DFT results

amorphous In-Ga oxide (In:Ga = 1:1), In atom (bonded to 6 O; 3.38 Å from the defect) at an O vacancy holding one H (charge -1; as H on metal; the missing O was bonded to 2 In and 2 Ga; nearest metals Ga at 1.9 Å, In at 2.1 Å, In at 2.2 Å, Ga at 2.3 Å and Ga at 3.6 Å); LAK on r²SCAN geometries (remark: such values missed their lab check, which had only other elements; a learned potential made the glass; metals trap two of the electrons, and in HSE06 such forms are almost never as stable as charge +1; the sign means little, as η is near 1); ¹¹⁵In quadrupolar coupling constant C_Q: -189 MHz
amorphous indium gallium zinc oxide with an atomic ratio of In:Ga:Zn = 2:3:1, In atom (with a share of the trapped electrons; neighbours O at 2.13, 2.13, 2.18 and 2.54 Å; nearest metal Ga at 2.62 Å; 1.84 Å from the defect) at an O vacancy holding one H (charge -1; as H on metal; the missing O was bonded to 1 In and 2 Ga; nearest metals Ga at 1.7 Å, In at 1.8 Å, Ga at 2.1 Å, Ga at 3.0 Å and Ga at 3.5 Å); LAK on r²SCAN geometries (remark: such values missed their lab check, which had only other elements; a learned potential made the glass; the structure isn't a minimum in HSE06; metals trap two of the electrons, and in HSE06 such forms are almost never as stable as charge +1; includes a lasting rearrangement of the glass); ¹¹⁵In quadrupolar coupling constant C_Q: -374 MHz; EFG asymmetry parameter η: 0.33
amorphous indium gallium zinc oxide with an atomic ratio of In:Ga:Zn = 10:1:1, In atom (bonded to 5 O; 3.75 Å from the defect) at interstitial H (charge -1; as a hydroxyl; nearest metals In at 2.7 Å, In at 2.8 Å, Zn at 2.9 Å, In at 3.2 Å and In at 3.3 Å); HSE06 on r²SCAN geometries (remark: such values missed their lab check, which had only other elements; a learned potential made the glass; it may ionize in a larger cell; metals trap two of the electrons, and in HSE06 such forms are almost never as stable as charge +1); ¹¹⁵In quadrupolar coupling constant C_Q: -209 MHz
amorphous ternary oxide containing indium and gallium in a mole ratio of 3 to 1, In atom (bonded to 6 O; 2.99 Å from the defect) at interstitial H (charge +1; as a hydroxyl; nearest metals In at 2.7 Å, In at 2.7 Å, In at 2.8 Å, In at 2.9 Å and In at 3.0 Å); HSE06 on r²SCAN geometries (remark: such values missed their lab check, which had only other elements; a learned potential made the glass; includes a lasting rearrangement of the glass); ¹¹⁵In quadrupolar coupling constant C_Q: 327 MHz
amorphous ternary oxide containing indium and zinc in a mole ratio of 1 to 2, In atom (bonded to 6 O at 2.09 to 2.38 Å), defect-free, melt-quenched sample 4; r2SCAN (remark: such values missed their lab check, which had only other elements; a learned potential made the glass); ¹¹⁵In quadrupolar coupling constant C_Q: 215 MHz; EFG asymmetry parameter η: 0.62
amorphous ternary oxide containing indium and zinc in a mole ratio of 5 to 1, In atom (bonded to 5 O; 3.91 Å from the defect) at an O vacancy holding one H (charge -1; as H on metal; the missing O was bonded to 3 In; nearest metals In at 1.7 Å, In at 1.9 Å, In at 2.3 Å, Zn at 3.0 Å and In at 3.8 Å); LAK on r²SCAN geometries (remark: such values missed their lab check, which had only other elements; a learned potential made the glass; it may ionize in a larger cell; metals trap two of the electrons, and in HSE06 such forms are almost never as stable as charge +1); ¹¹⁵In quadrupolar coupling constant C_Q: 173 MHz
amorphous indium gallium zinc oxide with an atomic ratio of In:Ga:Zn = 1:2:1, In atom (bonded to 5 O at 2.08 to 2.27 Å), defect-free, melt-quenched sample 7; r2SCAN (remark: such values missed their lab check, which had only other elements; a learned potential made the glass); ¹¹⁵In quadrupolar coupling constant C_Q: -162 MHz; EFG asymmetry parameter η: 0.88
amorphous ternary oxide containing indium and zinc in a mole ratio of 1 to 5, In atom (bonded to 5 O at 2.06 to 2.43 Å), defect-free, melt-quenched sample 4; HSE06 on r²SCAN geometries (remark: such values missed their lab check, which had only other elements; a learned potential made the glass; the sign means little, as η is near 1); ¹¹⁵In quadrupolar coupling constant C_Q: 260 MHz
amorphous indium gallium zinc oxide with an atomic ratio of In:Ga:Zn = 3:2:1, In atom (bonded to 5 O; 3.86 Å from the defect) at an O vacancy (charge +2; the missing O was bonded to 1 In and 2 Ga; nearest metals In at 1.9 Å, Ga at 2.2 Å, Ga at 2.7 Å, Ga at 3.4 Å and Ga at 3.5 Å); HSE06 on r²SCAN geometries (remark: such values missed their lab check, which had only other elements; a learned potential made the glass; includes a lasting rearrangement of the glass); ¹¹⁵In quadrupolar coupling constant C_Q: 282 MHz
amorphous In-Ga-Zn oxide (In:Ga:Zn = 3:1:2), In atom (bonded to 6 O; 2.85 Å from the defect) at interstitial H (charge -1; as a hydroxyl; nearest metals Ga at 2.3 Å, Zn at 2.6 Å, In at 2.7 Å, Ga at 2.8 Å and In at 2.8 Å); LAK on r²SCAN geometries (remark: such values missed their lab check, which had only other elements; a learned potential made the glass; it may ionize in a larger cell; metals trap two of the electrons, and in HSE06 such forms are almost never as stable as charge +1); ¹¹⁵In quadrupolar coupling constant C_Q: -114 MHz
amorphous ternary oxide containing indium and zinc in a mole ratio of 2 to 1, In atom (bonded to 5 O at 2.08 to 2.20 Å), defect-free, melt-quenched sample 8; r2SCAN (remark: such values missed their lab check, which had only other elements; a learned potential made the glass); ¹¹⁵In quadrupolar coupling constant C_Q: 129 MHz; EFG asymmetry parameter η: 0.86
amorphous ternary oxide containing indium and gallium in a mole ratio of 1 to 2, In atom (bonded to 6 O; 3.75 Å from the defect) at interstitial H (charge +1; as a hydroxyl; nearest metals Ga at 2.5 Å, Ga at 2.7 Å, Ga at 2.7 Å, In at 2.7 Å and Ga at 3.3 Å); LAK on r²SCAN geometries (remark: such values missed their lab check, which had only other elements; a learned potential made the glass; the sign means little, as η is near 1); ¹¹⁵In quadrupolar coupling constant C_Q: -298 MHz
amorphous indium gallium zinc oxide with an atomic ratio of In:Ga:Zn = 4:1:1, In atom (bonded to 6 O; 3.60 Å from the defect) at an O vacancy holding one H (charge -1; as H on metal; the missing O was bonded to 3 In; nearest metals In at 1.4 Å, In at 2.2 Å, In at 2.6 Å, In at 3.6 Å and Ga at 3.8 Å); LAK on r²SCAN geometries (remark: such values missed their lab check, which had only other elements; a learned potential made the glass; metals trap two of the electrons, and in HSE06 such forms are almost never as stable as charge +1; includes a lasting rearrangement of the glass); ¹¹⁵In quadrupolar coupling constant C_Q: 195 MHz
amorphous indium gallium zinc oxide with an atomic ratio of In:Ga:Zn = 1:1:2, In atom (bonded to 5 O; 3.92 Å from the defect) at interstitial H (charge -1; as a hydroxyl; nearest metals Zn at 2.5 Å, Zn at 2.6 Å, Ga at 2.7 Å, In at 2.9 Å and Zn at 3.0 Å); r2SCAN (remark: such values missed their lab check, which had only other elements; a learned potential made the glass; metals trap two of the electrons, and in HSE06 such forms are almost never as stable as charge +1; includes a lasting rearrangement of the glass; the sign means little, as η is near 1); ¹¹⁵In quadrupolar coupling constant C_Q: -291 MHz; EFG asymmetry parameter η: 0.95
amorphous In-Ga-Zn oxide (In:Ga:Zn = 3:1:1), In atom (bonded to 5 O; 3.62 Å from the defect) at an O vacancy holding one H (charge +1; as H on metal; the missing O was bonded to 3 In; nearest metals In at 2.0 Å, In at 2.1 Å, In at 2.3 Å, Zn at 2.8 Å and Ga at 3.3 Å); HSE06 on r²SCAN geometries (remark: such values missed their lab check, which had only other elements; a learned potential made the glass; includes a lasting rearrangement of the glass); ¹¹⁵In quadrupolar coupling constant C_Q: -210 MHz
a-In₂O₃, In atom (bonded to 5 O at 2.09 to 2.23 Å) (the higher in coupling of 2 such), defect-free, melt-quenched sample 7; HSE06 on r²SCAN geometries (remark: such values missed their lab check, which had only other elements; a learned potential made the glass); ¹¹⁵In quadrupolar coupling constant C_Q: 270 MHz